With r2SCAN meta-GGA, we obtain for a neutral vacant sulfur site (Va<sub>S</sub>) in Sc<sub>3</sub>SiS<sub>2</sub> (space group Immm, #71) (S-rich growth conditions) a formation energy of 4.64 eV.
Calculations on a neutral vacant nickel site (Va<sub>Ni</sub>) in Ni<sub>2</sub>Ga<sub>3</sub> (space group P3m1, #156) (Ni-rich growth conditions) with r2SCAN meta-GGA yield a formation energy of 0.14 eV.
Calculations on a neutral vacant niobium site (Va<sub>Nb</sub>) in KYNb<sub>6</sub>Cl<sub>18</sub> (space group R3, #146) (Nb-rich growth conditions) with r2SCAN+rVV10 yield a formation energy of 4.38 eV.
Calculations on a neutral vacant oxygen site (Va<sub>O</sub>) in Ag<sub>3</sub>In<sub>4</sub>O<sub>8</sub> (space group R-3m, #166) (O-rich growth conditions) with r2SCAN meta-GGA yield a formation energy of 0.22 eV.
With r2SCAN meta-GGA, we obtain for a neutral vacant indium site (Va<sub>In</sub>) in Mn<sub>2</sub>InN (space group Cmcm, #63) (In-rich growth conditions) a formation energy of 0.54 eV.
With r2SCAN meta-GGA, we obtain for a neutral vacant oxygen site (Va<sub>O</sub>) in CuTaO<sub>3</sub> (space group R-3c, #167) (O-rich growth conditions) a formation energy of 4.45 eV.
Calculations on a neutral vacant oxygen site (Va<sub>O</sub>) in MgInBO<sub>4</sub> (space group Pnma, #62) (O-rich growth conditions) with r2SCAN meta-GGA yield a formation energy of 4.90 eV.
With r2SCAN+rVV10, we obtain for a neutral Te vacancy in Sr2MgCdAs2Te (space group R3m) (Te-rich) a formation energy of 4.43 eV.
Calculations on a neutral vacant oxygen site (Va<sub>O</sub>) in pyrochlore iridate Sm<sub>2</sub>Ir<sub>2</sub>O<sub>7</sub> (O-rich growth conditions) with r2SCAN meta-GGA yield a formation energy of 4.11 eV.
With r2SCAN meta-GGA, we obtain for a neutral vacant oxygen site (Va<sub>O</sub>) in TaO(AsO<sub>4</sub>) (space group Pca2<sub>1</sub>, #29) (O-rich growth conditions) a formation energy of 2.28 eV.
With r2SCAN meta-GGA, we obtain for a neutral vacant copper site (Va<sub>Cu</sub>) in La<sub>3</sub>CuO<sub>2</sub>S<sub>3</sub> (space group Pnma, #62) (Cu-rich growth conditions) a formation energy of 0.82 eV.
With r2SCAN meta-GGA, we obtain for a neutral O vacancy in Cu3Nb2O8 (space group P-1) (O-rich) a formation energy of 2.75 eV.
Calculations on a neutral Sr vacancy in Sr15SiO16 (space group R3m) (Sr-rich) with r2SCAN meta-GGA yield a formation energy of 0.62 eV.
With r2SCAN+rVV10, we obtain for a neutral vacant tellurium site (Va<sub>Te</sub>) in K<sub>2</sub>Sr<sub>14</sub>Ge<sub>3</sub>Te<sub>9</sub> (space group R3, #146) (Te-rich growth conditions) a formation energy of 4.53 eV.
Calculations on a neutral Zn vacancy in ScHfZn4 (space group F-43m) (Zn-rich) with r2SCAN meta-GGA yield a formation energy of 1.93 eV.
With r2SCAN+U+rVV10, we obtain for a neutral Mo vacancy in YMoSbO6 (space group P-421m) (Mo-rich) a formation energy of 9.61 eV.
Calculations on a neutral Te vacancy in LiSr4BiTe3 (space group Pmmn) (Te-rich) with r2SCAN+rVV10 yield a formation energy of 4.64 eV.
With r2SCAN+rVV10, we obtain for a neutral vacant sulfur site (Va<sub>S</sub>) in Ba<sub>2</sub>FeS<sub>4</sub> (space group P2<sub>1</sub>/m, #11) (S-rich growth conditions) a formation energy of 0.82 eV.
Calculations on a neutral S vacancy in Bi3SbS6 (space group P21/m) (S-rich) with r2SCAN+rVV10 yield a formation energy of 1.47 eV.
With r2SCAN+rVV10, we obtain for a neutral vacant tellurium site (Va<sub>Te</sub>) in KLiBa<sub>2</sub>Ge<sub>4</sub>Te (space group P-42m, #111) (Te-rich growth conditions) a formation energy of 3.43 eV.
With r2SCAN meta-GGA, we obtain for a neutral vacant nitrogen site (Va<sub>N</sub>) in Hf<sub>6</sub>ON<sub>2</sub> (space group P-31m, #162) (N-rich growth conditions) a formation energy of 3.48 eV.
Calculations on a neutral vacant oxygen site (Va<sub>O</sub>) in SnAs<sub>2</sub>O<sub>7</sub> (space group P2<sub>1</sub>, #4) (O-rich growth conditions) with r2SCAN meta-GGA yield a formation energy of 2.45 eV.
With r2SCAN meta-GGA, we obtain for a neutral vacant oxygen site (Va<sub>O</sub>) in NiCr<sub>3</sub>Ru<sub>4</sub>(BO<sub>3</sub>)<sub>8</sub> (space group P-1, #2) (O-rich growth conditions) a formation energy of 5.40 eV.
With r2SCAN meta-GGA, we obtain for a neutral vacant oxygen site (Va<sub>O</sub>) in double perovskite Sr<sub>2</sub>ScSbO<sub>6</sub> (space group P2<sub>1</sub>/c, #14) (O-rich growth conditions) a formation energy of 4.61 eV.